Calculated properties

With PBE+D3(BJ), we obtain for Bi2Sb2Se3Te3 (space group R3m) a calculated smallest direct gap of 0.217 eV.
With PBE, we obtain for Nb3WO8 (space group P2/m) (remark: doubtful: it includes the strain energy of another functional's geometry) an energy of formation of -2.35 eV/atom.
With AM05, we obtain for GeSiO4 (space group P-421m) (+2.4% biaxial strain in the (100) plane) a calculated band gap of 2.25 eV.
Calculations on PbSiGe2 (space group P3m1) (-1.5% uniaxial strain along [11-20]) with PBEsol yield a lattice constant a of 4.168 Å, a lattice constant c of 6.932 Å, a density of 6.121 g/cm³, a mean distance to the nearest neighbour of 2.484 Å, a shortest distance from Ge to its first shell of neighbours of 2.410 Å and a longest distance from Ge to its first shell of neighbours of 2.720 Å.
Calculations on Sn7Si (space group P-43m) with HSE06 yield a calculated band gap of 0.00 eV.
With PBE, we obtain for Sc7InN8 (space group P2/m) (+1.5% biaxial strain in the (001) plane) a mean electron mass of 0.27 m_e.
With PBEsol, we obtain for monoclinic GaAlO3 (space group C2/m) a hole mass (harmonic mean over directions) of 4.165 m_e.
Calculations on an isolated sheet of ZrSnSe4 (strained +1.2% along both in-plane axes) with r2SCAN yield an electron affinity of 6.23 eV.
Calculations on HfNbN2 (space group P4/mmm) with PBE yield a bulk modulus of 287 GPa.
Calculations on L12 Fe3Ni (space group Pm-3m) with PBE yield a density of states within about 0.2 eV of the Fermi level of 1.339 states/eV per atom, a mean Fermi velocity of 2.717 10⁵ m/s, a spin polarisation near the Fermi level of 2.73 % and a largest spin moment on one atom of 2.040 μB.
As measured, MoTe2 (2H) has a band gap of 1.0 eV (bulk, approximate value). Calculations on 3R-MoTe2 with optB88-vdW yield a calculated band gap of 0.74 eV.
With WC, we obtain for MgCu2 (space group I4/mmm) (uniaxial strain ε = +3% along [100]) (remark: doubtful) an energy relative to the unstrained cell of -0.092 meV/atom.
With PBEsol, we obtain for PbSi2C2Sn (space group P3m1) (in the GeSi2C2Sn lattice) a mean distance to the nearest neighbour of 1.982 Å and a mean distance from the Pb site to its 3 nearest neighbours of 2.490 Å.
Experimentally, HgGa2Se4 (I-4) has a band gap of 1.95 eV (single crystal, photoelectric measurements). Calculations on defect chalcopyrite HgGa2Se4 (space group I-4) with GW (G0W0@PBE) yield a calculated band gap of 1.80 eV.
Calculations on Cd3ZnS4 (space group Cm) (uniaxial strain ε = +2.4% along [100]) with Stillinger-Weber (force field) yield an energy relative to the unstrained cell of 4.177 meV/atom and a uniaxial stress, positive in tension of 2.381 GPa.
With r²SCAN+SOC, we obtain for Fe2SSe (space group P-6m2) (at 4 GPa) a calculated band gap of 0.00 eV.